Computed values

The reaction O-[C5H13O2Si]* + Hf(MeCp)2Me(OMe) → O-Hf(MeCp)2(OMe)* + [C5H13O2Si]Me (Hf(MeCp)2Me(OMe) = methoxo(methyl)bis(methylcyclopentadienyl)hafnium) at a full inhibitor layer of trimethoxy(propyl)silane (bound by Si(nPr)(OMe)3 + H* → SiC5H13O2* + CH4O; 2.8 per nm²) on OH-terminated amorphous SiO2 (4.1 OH nm⁻²) (in-plane cell area 1.45 nm²) was studied in optB88-vdW//r²SCAN+rVV10 (remark: not checked against measurements; from a constrained structure, not a true saddle; one patch of a glass that a learned potential made; the slab has a lower form), where its transition-state energy (relative to the separated reactants) equals 2.92 eV and its activation barrier (from the adsorbed state) equals 3.92 eV.
the gas-phase dissociative ionization e⁻ + Ir(acac)(cod) → Ir(acac)⁺ + cod + 2 e⁻ (acac: acetylacetonato, cod: 1,5-cyclooctadiene) was studied in ωB97M-V//ωB97X-D3(BJ) (remark: not checked against measurements), where its thermochemical threshold energy at 0 K equals 11.78 eV.
Within ωB97M-V/C-PCM//B3LYP-D4, the aqueous cleavage of the Si-O bond of SiF3-OGe(OH)3 (a cluster model of SiGe's oxide) by water (helped by H3PO4) (3 additional explicit H₂O, etchant at 1 mol L⁻¹, associative reaction path) (remark: this method missed its lab check) is found to have a Gibbs energy of the reactant complex relative to the separated reactants (25 °C) of 39.8 kJ/mol, a Gibbs energy of the first transition state relative to the separated reactants (Si-O forms, 25 °C) of 44.8 kJ/mol, a Gibbs energy of the first intermediate relative to the separated reactants (adduct, 25 °C) of 10.0 kJ/mol, a Gibbs energy of the second transition state relative to the separated reactants (Si-O forms, 25 °C) of 39.7 kJ/mol, a Gibbs energy of the second intermediate relative to the separated reactants (adduct, 25 °C) of 30.7 kJ/mol and a Gibbs energy of the third transition state relative to the separated reactants (Si-O breaks and H transfer, 25 °C) of 41.9 kJ/mol.
Within r²SCAN+rVV10, HfO2, o-phase, Pbca, antipolar (-2% biaxial strain relative to the polar phase's (111) plane, lowest-energy orientation for this phase) is found to have a volume per cation site of 32.18 Å³ and a mean in-plane stress (positive if tensile) of -8.4 GPa.
an isolated slab of 4 cation layers cleaved from bulk rutile TiO2 (P42/mnm) along the (110) plane (2×1 surface unit cell, area 38 Å², H2O adsorbed on both sides, 5 on each) was studied in r²SCAN+rVV10 (remark: not checked against measurements; some molecules are loosely bound and turn easily; sensitive to the arrangement of H), where its magnitude of the difference between its faces' vacuum levels equals 0.00 eV and its change in ionisation energy from the bare film (from the bulk band edge, mean of both faces) equals -0.83 eV.
Within ωB97X-D3(BJ), an intermediate in the gas-phase exchange of ligands between MoOF4 and AlCl3 to give MoOClF3 and AlCl2F (on the singlet surface, new bonds made with the old ones still present) is found to have a Mo-F distance (bond that the reaction breaks) of 2.23 Å, a Mo-F Mayer bond order (bond that the reaction breaks) of 0.27, a Al-Cl distance (bond that the reaction breaks) of 2.29 Å, a Al-Cl Mayer bond order (bond that the reaction breaks) of 0.60, a Mo-Cl distance (bond that the reaction forms) of 2.47 Å and a Mo-Cl Mayer bond order (bond that the reaction forms) of 0.71.
Within r²SCAN+rVV10, the reaction [C5H7O2]* + WCl5 → Cl* + [C5H7O2]WCl4* at a full inhibitor layer of acetylacetone (enol) (bound by Hacac → C5H7O2* + ½ H2; 2.7 per nm²) on bare W(110) (1.48 nm² cell) (remark: not checked against measurements; from a constrained structure, not a true saddle; the adsorbed precursor is ionized, so this holds only at about one per cell; the top may be a constrained point on the way into the layer) is found to have an activation barrier (from the adsorbed state) of 0.89 eV.
Within transition-state theory on HSE06-D3(BJ)//r²SCAN+rVV10, the reaction O-H* + Ru(EtCp)(NC4H4) → O-Ru(EtCp)* + pyrrole (Ru(EtCp)(NC4H4) = (ethylcyclopentadienyl)(pyrrolyl)ruthenium) on β-Si3N4(0001) surface with OH and NH densities of 6.0 and 6.0 nm⁻², respectively (1.50 nm² slab cell, gas phase at 10 Pa) (remark: not checked against measurements; the slab has a lower form) is found to have a Arrhenius activation energy of desorption of the gaseous product (250 °C) of 0.97 eV and a log10 of the rate constant of desorption of the gaseous product in s⁻¹ (250 °C) of 8.3.
Within transition-state theory on r²SCAN+rVV10, the reaction Si-C + NH3 → Si-NH2 + H-C of one molecule with one Si-C bond in amorphous Si-O-C network in which 9% of the atoms are C and none are H (model stoichiometry Si42C10O64) (at one 1.96 Å bond picked for a low product, with the attacked Si bonded to 3 O and 1 C, and the leaving C to 4 Si at angles of 105°, 106° and 127° to the bond) (remark: not checked against measurements; the glass is a bond-switching model; other bonds change too; the highest of 3 saddles; a higher saddle may lie on the way; no tunnelling or back reaction) is found to have a log10 of the rate per bond in s⁻¹ (in equilibrium with the gas at 1 bar, 400 °C) of -8.3 and a log10 of the rate per bond in s⁻¹ (in equilibrium with the gas at 1 bar, 900 °C) of -2.9.
Within PBE0-D3(BJ), gaseous SbH2I is found to have a dipole moment of 1.97 D, a HOMO energy of -7.19 eV, a calculated HOMO-LUMO gap of 5.08 eV, a zero-point energy of 36.5 kJ/mol, a standard entropy at 298 K of 299 J/(mol K) and a harmonic wavenumber of the strongest infrared band of 1958 cm-1.
Within harmonic transition-state theory on optB88-vdW//rev-vdW-DF2, the reaction H2* → 2 H* on Mo(110) precovered with 8.0 O per nm² (1.12 nm² cell) (remark: the same calculation in rev-vdW-DF2 missed its lab check on clean surfaces' barriers; getting through the layer probably has a higher barrier) is found to have a log10 of the forward rate constant in s⁻¹ (200 °C) of 10.5, a log10 of the forward rate constant in s⁻¹ (300 °C) of 10.5, a log10 of the forward rate constant in s⁻¹ (400 °C) of 10.5, a log10 of the backward rate constant in s⁻¹ (300 °C, per site at unit coverages) of 6.7 and a log10 of the reaction probability per collision from the gas (300 °C, if the layer doesn't block it) of -1.5.
Within LAK ΔSCF on r²SCAN geometries, an In atom (with a share of the trapped electrons; neighbours O at 2.10, 2.15, 2.25 and 2.27 Å; nearest metal Ga at 2.60 Å; 4.53 Å from the defect) at interstitial H (charge -1; as a hydroxyl; nearest metals Ga at 2.4 Å, In at 2.7 Å, In at 2.8 Å, In at 2.8 Å and In at 3.2 Å) in non-crystalline In-Ga oxide of metal composition In:Ga = 2:1 (remark: not checked against measurements; a learned potential made the glass; it may ionize in a larger cell; metals trap two of the electrons, and in HSE06 such forms are almost never as stable as charge +1; without the cell's charged background, about 0.2 eV higher per unit of positive charge) is found to have a core-level In 3d binding-energy shift (relative to its element's mean in the defect-free film) of -0.61 eV.
Within DD-PBE0 on HSE06 geometries, Mn on Ga's site in beta-Ga2O3 (C2/m) (charge 0, spin 2, on the Ga site with 6 O at a mean 2.00 Å, about C1 symmetry, nucleus: O with 2 Ga at 1.81 to 1.90 Å and 1 Mn at 2.07 Å, 2.07 Å from the atom with the most spin) (remark: the sign means little, as η is near 1) is found to have a quadrupole coupling eQVzz/h of ¹⁷O of -4.43 MHz.
Within rev-vdW-DF2 on r²SCAN+rVV10 geometries, one Cs atom on free-standing pristine monolayer 1T-HfS2 (remark: the same calculation in r2SCAN+rVV10 missed its lab check) is found to have a binding energy (at its deepest site, against the free atom, positive if bound) of 2.85 eV.
Within r²SCAN, interstitial O at the coincidence interface of B20 CoSi(001) with Ta-terminated WC-type TaN(0001) (one impurity atom per 1.54 nm², near-coincidence match of 8:21 surface cells, in-plane rotation 0°, misfit accommodated by straining TaN -0.5% and -1.5%) (remark: not checked against measurements; an idealized interface, with no sites tried inside the TaN; may not be fully relaxed; the host has moments that may be an artifact; the interface was relaxed in a higher electronic state) is found to have a segregation energy from an interstitial site in bulk CoSi (negative if bound) (most stable site) of -3.69 eV.
the gas-phase reaction SiBr4 + HCOOH → SiBr3OCHO + HBr was studied in transition-state theory with Eckart tunneling on ωB97M-V//ωB97X-D3(BJ) (remark: this method missed its lab check on rates; part of the path wasn't followed, so the barrier may be higher), where its log10 of the rate constant in cm³ molecule⁻¹ s⁻¹ (100 °C, high-pressure limit) equals -25.4, its log10 of the rate constant in cm³ molecule⁻¹ s⁻¹ (200 °C, high-pressure limit) equals -23.1, its log10 of the rate constant in cm³ molecule⁻¹ s⁻¹ (300 °C, high-pressure limit) equals -21.6 and its log10 of the rate constant in cm³ molecule⁻¹ s⁻¹ (400 °C, high-pressure limit) equals -20.5.
Within transition-state theory on rev-vdW-DF2//r²SCAN+rVV10 (no better than guessing on published processes), the initial uptake of (2,4-dimethylpentadienyl)(ethylcyclopentadienyl)ruthenium after the inhibitor (dimethylamino)trimethylsilane (100 Pa; a full layer wherever it stays) on bare TiN(100) versus amorphous SiO2 with 4.1 OH per nm² (precursor gas at 10 Pa) (remark: this method missed its lab check on sticking probabilities; first steps on ideal surfaces, not a film's selectivity; one patch of a glass that a learned potential made; the limits are for a further step that takes 1 s or no time; the slab has a lower form; this approach missed its lab check on selectivity; uptake on SiO2 is rough; uptake on TiN(100) may be too high) is found to have a lower limit of log10 of the uptake rate on TiN(100) over that on SiO2 (150 °C) of 23.1, a lower limit of log10 of the uptake rate on TiN(100) over that on SiO2 (250 °C) of 17.3, a upper limit of log10 of the uptake rate on TiN(100) over that on SiO2 (150 °C) of 26.4 and a upper limit of log10 of the uptake rate on TiN(100) over that on SiO2 (250 °C) of 21.4.
The reaction Zn* + PEt3(g) → Zn(PEt3)* at a top Zn atom (originally bonded to 4 F and 1 O) on fluorinated wz-ZnO(10-10), 11.9 F nm⁻² (1.34 nm² slab cell) was studied in r²SCAN+rVV10 (remark: not checked against measurements; a state may be metastable; the surface is metastable, as it has a lower form), where its reaction energy of the ligand's uptake equals -1.81 eV.
Gd,Ta-codoped polar orthorhombic HfO2 (Pca2₁) with 6.25% Gd and 6.25% Ta on the cation sites (zero stress, one Hf28Gd2Ta2O64 SQS supercell, coherent switching path through the t-phase) was studied in r²SCAN (remark: the same calculation in r2SCAN+rVV10 missed its lab check; real films switch at far lower fields), where its intrinsic coercive field from the path's steepest slope (forward) equals 14.7 MV/cm and its intrinsic coercive field from the path's steepest slope (backward) equals 15.9 MV/cm.
The reaction Ru(tmm)(CO)3 → Ru(tmm)(CO)2* + CO (Ru(tmm)(CO)3 = tricarbonyl(trimethylenemethane)ruthenium) at a full inhibitor layer of (dimethylamino)trimethylsilane (bound by SiMe3(NMe2) + H* → SiC3H9* + C2H7N; 2.7 per nm²) on OH-terminated amorphous Al2O3 (7.2 OH nm⁻²) (in-plane cell area 1.11 nm²) was studied in r²SCAN+rVV10 (remark: not checked against measurements; one patch of a glass that a learned potential made; the slab has a lower form), where its reaction energy (from the separated reactants to the separated products) equals 2.10 eV.
A surface Al atom (bonded to 6 Ru and 3 Al, and to Mo of the adsorbate; 0.2 Å below the adsorbate-free surface's top heavy atom) beside intact adsorbed MoOCl4 on pristine RuAl(110) (surface concentration Γ = 1.00 nm⁻²) was studied in r²SCAN ΔSCF on r²SCAN+rVV10 geometries (remark: its lab check passed, but had no case like this; its calibration, in a metal, may not carry over; at best metastable, as a reacted form is lower), where its core-level Al 2p3/2 binding energy (from the Fermi level, calibrated to one measured line) equals 71.70 eV.
polar orthorhombic HfO2 whose cation sites are 6.25% Y and 6.25% Gd, with 3.12% of the O sites vacant to compensate (σ = 0, single SQS configuration, Hf28Y2Gd2O62) was studied in HSE (remark: not checked against measurements), where its lattice constant a equals 5.267 Å, its lattice constant b equals 5.076 Å and its lattice constant c equals 5.129 Å.
Within transition-state theory on optB88-vdW//r²SCAN+rVV10, p-toluidine adsorbed on clean Cu(111) surface (in-plane cell area 0.88 nm²) (remark: not checked against measurements) is found to have a Arrhenius activation energy of molecular desorption (250 °C) of 1.00 eV, a log10 of the rate constant of molecular desorption in s⁻¹ (150 °C) of 5.8, a log10 of the rate constant of molecular desorption in s⁻¹ (250 °C) of 8.2, a log10 of the rate constant of molecular desorption in s⁻¹ (350 °C) of 9.7 and a log10 of the rate constant of molecular desorption in s⁻¹ (450 °C) of 10.8.
the TaBr5 + SiCl4 → TaBr4Cl + SiBrCl3 TS (ligand exchange, gas phase) (along the singlet reaction coordinate) was studied in ωB97X-D3(BJ), where its magnitude of the imaginary frequency equals 71 cm-1 and its total Hirshfeld charge on the first reactant's atoms equals 0.06 e.